r2SCAN meta-GGA run on Ca2NiRhZn in Imm2 finished: plasma energy = 4.18 eV, root-mean-square Fermi velocity = 5.55 ×10⁵ m/s, bulk resistivity × electron mean free path = 16.2 ×10⁻¹⁶ Ω m², minimum plasma energy ħω_p = 3.48 eV, plasma frequency along the direction where it is highest = 4.64 eV, ρλ product along the best axis = 14.1 ×10⁻¹⁶ Ω m²
r2SCAN meta-GGA run on Pd3Pt2In2 in C2/m finished: plasma energy = 5.20 eV, root-mean-square Fermi velocity = 6.49 ×10⁵ m/s, bulk resistivity × electron mean free path = 12.8 ×10⁻¹⁶ Ω m², minimum plasma energy ħω_p = 4.40 eV, plasma frequency along the direction where it is highest = 6.07 eV, ρλ product along the best axis = 9.99 ×10⁻¹⁶ Ω m²
r2SCAN meta-GGA run on TiFePd14 in P4/mmm finished: plasma energy = 4.16 eV, root-mean-square Fermi velocity = 3.44 ×10⁵ m/s, bulk resistivity × electron mean free path = 12.0 ×10⁻¹⁶ Ω m², minimum plasma energy ħω_p = 3.76 eV, plasma frequency along the direction where it is highest = 4.35 eV, ρλ product along the best axis = 11.2 ×10⁻¹⁶ Ω m²
r2SCAN meta-GGA run on BiMgRh2O6 in R3 finished: plasma energy = 1.27 eV, root-mean-square Fermi velocity = 1.21 ×10⁵ m/s, bulk resistivity × electron mean free path = 40.8 ×10⁻¹⁶ Ω m², minimum plasma energy ħω_p = 1.19 eV, plasma frequency along the direction where it is highest = 1.31 eV, ρλ product along the best axis = 38.8 ×10⁻¹⁶ Ω m²
r2SCAN meta-GGA run on Mg3Sn4 in R-3m finished: plasma energy = 9.22 eV, root-mean-square Fermi velocity = 14.8 ×10⁵ m/s, bulk resistivity × electron mean free path = 8.75 ×10⁻¹⁶ Ω m², minimum plasma energy ħω_p = 9.11 eV, plasma frequency along the direction where it is highest = 9.28 eV, ρλ product along the best axis = 8.71 ×10⁻¹⁶ Ω m²
r2SCAN meta-GGA run on Ca3Tl in Fm-3m finished: plasma energy = 3.32 eV, root-mean-square Fermi velocity = 3.97 ×10⁵ m/s, bulk resistivity × electron mean free path = 19.4 ×10⁻¹⁶ Ω m²
r2SCAN meta-GGA run on Zr6GaSn in Pm-3 finished: plasma energy = 3.60 eV, root-mean-square Fermi velocity = 3.55 ×10⁵ m/s, bulk resistivity × electron mean free path = 14.1 ×10⁻¹⁶ Ω m², transport spin polarisation = 24 %
r2SCAN meta-GGA run on Sc3Mg4In in Immm finished: plasma energy = 2.81 eV, root-mean-square Fermi velocity = 3.42 ×10⁵ m/s, bulk resistivity × electron mean free path = 24.0 ×10⁻¹⁶ Ω m², minimum plasma energy ħω_p = 2.06 eV, plasma frequency along the direction where it is highest = 3.82 eV, ρλ product along the best axis = 15.0 ×10⁻¹⁶ Ω m²
r2SCAN meta-GGA run on Ba3NiC4 in C2/m finished: plasma energy = 2.74 eV, root-mean-square Fermi velocity = 3.85 ×10⁵ m/s, bulk resistivity × electron mean free path = 27.6 ×10⁻¹⁶ Ω m², minimum plasma energy ħω_p = 2.12 eV, plasma frequency along the direction where it is highest = 3.25 eV, ρλ product along the best axis = 18.9 ×10⁻¹⁶ Ω m²
r2SCAN+rVV10 run on Sb5Se8 in F-43m finished: plasma energy = 1.12 eV, root-mean-square Fermi velocity = 1.82 ×10⁵ m/s, bulk resistivity × electron mean free path = 74.0 ×10⁻¹⁶ Ω m²
r2SCAN meta-GGA run on La2Cu4AgAl3 in P-4m2 finished: plasma energy = 4.11 eV, root-mean-square Fermi velocity = 4.39 ×10⁵ m/s, bulk resistivity × electron mean free path = 13.9 ×10⁻¹⁶ Ω m², minimum plasma energy ħω_p = 3.33 eV, plasma frequency along the direction where it is highest = 4.45 eV, ρλ product along the best axis = 11.9 ×10⁻¹⁶ Ω m²
r2SCAN meta-GGA run on ZrPdSn in Pnma finished: plasma energy = 1.01 eV, root-mean-square Fermi velocity = 2.84 ×10⁵ m/s, bulk resistivity × electron mean free path = 144 ×10⁻¹⁶ Ω m², minimum plasma energy ħω_p = 0.80 eV, plasma frequency along the direction where it is highest = 1.12 eV, ρλ product along the best axis = 117 ×10⁻¹⁶ Ω m²
r2SCAN meta-GGA run on La2Pt6SiSb in Pmmn finished: plasma energy = 3.33 eV, root-mean-square Fermi velocity = 4.90 ×10⁵ m/s, bulk resistivity × electron mean free path = 24.6 ×10⁻¹⁶ Ω m², minimum plasma energy ħω_p = 2.69 eV, plasma frequency along the direction where it is highest = 3.92 eV, ρλ product along the best axis = 21.3 ×10⁻¹⁶ Ω m²
r2SCAN meta-GGA run on Pd3Ge in Pnma finished: plasma energy = 2.46 eV, root-mean-square Fermi velocity = 4.40 ×10⁵ m/s, bulk resistivity × electron mean free path = 37.8 ×10⁻¹⁶ Ω m², minimum plasma energy ħω_p = 2.35 eV, plasma frequency along the direction where it is highest = 2.54 eV, ρλ product along the best axis = 35.5 ×10⁻¹⁶ Ω m²
r2SCAN meta-GGA run on YPd5Au2 in I4/mmm finished: plasma energy = 3.91 eV, root-mean-square Fermi velocity = 5.20 ×10⁵ m/s, bulk resistivity × electron mean free path = 19.4 ×10⁻¹⁶ Ω m², minimum plasma energy ħω_p = 3.80 eV, plasma frequency along the direction where it is highest = 3.96 eV, ρλ product along the best axis = 18.5 ×10⁻¹⁶ Ω m²
r2SCAN meta-GGA run on BaPt5Ga2 in Immm finished: plasma energy = 4.20 eV, root-mean-square Fermi velocity = 6.52 ×10⁵ m/s, bulk resistivity × electron mean free path = 19.6 ×10⁻¹⁶ Ω m², minimum plasma energy ħω_p = 3.55 eV, plasma frequency along the direction where it is highest = 4.53 eV, ρλ product along the best axis = 17.3 ×10⁻¹⁶ Ω m²